Calculated properties

Crystal; Symmetry; Case; Functional; Remark; Result
reaction Ru(cymene)(chd)* + O* → Ru(cyclo[C(C(CH3)2)CHCHC(CH3)CHCH])(chd)* + OH* on Ru(10-11); -; chd: 1,3-cyclohexadiene, cymene: p-cymene; rev-vdW-DF2; "this method puts whole depositions too far uphill; an adsorbate's ring lies on the surface, and has nearly left its metal"; reaction energy with each species adsorbed separately -3.00 eV
unsupported 6-cation-layer slab model of the rutile (P42/mnm) GeO2 (101) surface; -; 2×1 cell, with 2 × (O added as a peroxide) on each face per 46 Å² cell; r2SCAN+rVV10; "not checked against measurements; the k-mesh can miss a band edge"; electron affinity from the bulk CBM, averaged over both surfaces 6.62 eV
IrAl; #221; random substitution of iridium by tungsten, 2.8 per 100 lattice sites, or 6% of the Ir sites; r2SCAN on PBEsol geometries; -; electronic density of states at the Fermi energy, N(E_F) 0.15 states/(eV atom)
carbon on the oxygen site with added hydrogen near the interface of a-HfO2 on a-InGaZnO4; -; 1.0 Å into the amorphous InGaZnO4 from interface 2; r2SCAN; "one site in one model; one charge is only metastable; the passivant doesn't stay bonded at the defect; includes a wider rearrangement of the stack; an unsure charge correction; the same calculation in HSE06 missed its lab check"; "ε(+7/+6) − E_VBM, a-InGaZnO4 2.85 eV; ε(+5/+4) − E_VBM, a-InGaZnO4 3.31 eV"
Ge at the Σ11 (113)[1-10] STGB in bcc Mo; -; one solute atom per 0.99 nm²; r2SCAN; not checked against measurements; free-surface segregation energy, ΔE_seg^FS, relative to substitutional solute in bulk Mo, for the lowest-energy site on either fracture surface (negative = segregation favored) -2.24 eV
diamond cubic Si; Fd-3m; Au on Si's site next to Ga on Si's site, charge 0, spin 1, about C3v symmetry, nucleus: Si with 3 Si at 2.34 to 2.36 Å and 1 Au at 2.42 Å, 2.42 Å from the atom with the most spin, mean of 3 alike; DD-PBE0 on HSE06 geometries; "the ground state is unsure; the isotropic part lacks core polarization"; "A_iso(²⁹Si) -35.5 MHz; axial component b of the ²⁹Si hyperfine tensor (A∥ = a + 2b) -13.7 MHz"
Sn–N bond cleavage in SnF3-NHSn(OH)3 (a cluster model of an oxidized tin nitride surface) by HCl in aqueous solution; -; 3 further explicit waters, etchant at 1 mol/L, its parts already together, a path on which the metal first binds the new group; ωB97M-V/SMD//B3LYP-D4; "this method missed its lab check; no saddle was found, so a constrained structure stands in for it; includes the metal's uptake of water; the metal may hold too few waters; forms with a further bridge, which can be much lower, were left out"; ΔE(TS2, Sn–N cleavage) relative to separated reactants -194.3 kJ mol⁻¹
4H-SiC(0001) surface with each topmost Si atom terminated by one OH group; -; band of the O-H stretch of weakly hydrogen-bonded OH bonded to Si (one mode per cell) at the reacting site after the step O-H* + Hf(NMe2)4 → O-Hf(NMe2)3* + HNMe2, 1.0 nm² cell; r2SCAN+rVV10; "an idealized termination; the product may have lower forms; rough for a hydrogen-bonded group"; anharmonic wavenumber ν̃_anh (Morse approximation) 3508 cm⁻¹
(0001)-oriented β-Si3N4 with 6.0 NH2 and 6.0 NH surface species per nm²; -; "band of the N-H stretch of hydrogen-bonded NH2 bonded to Si (the higher in wavenumber of 2 such; one mode per cell) at the reacting site after the step N-HfCl(NH2)2* + NH3 → N-Hf(NH2)3* + HCl (earlier: HfCl4 binds at N-H and loses Cl as HCl, then NH3 replaces the grafted group's Cl with NH2, releasing HCl (twice)), 1.5 nm² cell"; rev-vdW-DF2; "such values missed their lab check in r2SCAN+rVV10; the product may have lower forms"; harmonic vibrational frequency 3222 cm⁻¹
the aqueous cleavage of the Si-Ge bond of SiH3-GeH3 (a cluster model of SiGe) by OH⁻ with N(CH3)4⁺; -; 3 further explicit waters, etchant at 1 mol/L, its parts already together, associative path; ωB97M-V/SMD//B3LYP-D4; "this method missed its lab check; no saddle was found, so a constrained structure stands in for it"; ΔE(TS2, Si–Ge cleavage) relative to separated reactants -38.8 kJ mol⁻¹
clean α-Al2O3(0001) surface; -; "Cl atom (in Cl5W; bonded to W, and to Al of the surface; Cl-W 2.53 Å, Cl-surface Al 2.29 Å) of reacted WCl6 (split into Cl5OW (with O from the slab, on Al) and Cl (on Al)), coverage 0.73 per nm²"; PBEsol ΔSCF on r2SCAN+rVV10 geometries; "not checked against measurements; other products may be lower"; ΔBE(Cl 2p3/2) vs. Cl bonded to W in WCl6(g) -0.91 eV
surface reaction CH3N(CH2)CH2* → CH2N(CH2)CH2* + H* over η2-CuAl(001) (Al/Cu termination, b < c < a setting); -; -; rev-vdW-DF2; this method missed its lab check; activation energy from the adsorbed reactant 1.39 eV
zirconium trialuminide; #139; freestanding 1.27 nm thick membrane with (110) surface orientation, made, D023 structure, 9 atomic layers, both faces Al-terminated; r2SCAN; -; "relaxed interlayer distance between layers 1 and 2 from the top 1.143 Å; relaxed interlayer distance between layers 2 and 3 from the top 1.572 Å; relaxed interlayer distance between layers 3 and 4 from the top 1.405 Å"
amorphous In-Ga oxide (In:Ga = 2:1); -; "O atom (bonded to 4 In; 2.90 Å from the defect) at interstitial H (charge +1; as a hydroxyl; nearest metals In at 2.5 Å, In at 2.7 Å, In at 2.7 Å, In at 2.8 Å and In at 2.9 Å)"; HSE06 on r2SCAN geometries; "such values missed their lab check; a learned potential made the glass"; ¹⁷O QCC (C_Q) 2.02 MHz
interfacial Cu at coincident Ir(111)/Ti(0001); -; one solute atom per 1.02 nm², matched at 16:13 surface cells, rotated by 13.9°, Ti strained by 2.7% and 2.7%; RPBE; "the same calculation in r2SCAN missed its lab check; an idealized interface, with no sites tried inside the Ti; the interface's composition is only metastable; a lower structure may exist; the conductor would break within itself first"; Rice-Wang change in work of separation per solute atom, solute on the Ir fracture surface (negative if embrittling) -0.16 eV
non-crystalline In–Ga–Zn oxide with [In]:[Ga]:[Zn] = 3:1:2; -; "Zn atom (bonded to 4 O; 2.48 Å from the defect) at an O vacancy holding two H (charge +2; as one H on metal and a hydroxyl; the missing O was bonded to 4 In; nearest metals In at 2.1 Å, In at 2.3 Å, In at 2.3 Å, In at 2.6 Å and Ga at 3.5 Å)"; LAK on r2SCAN geometries; "such values missed their lab check; a learned potential made the glass"; QCC C_Q for Zn-67 -21.2 MHz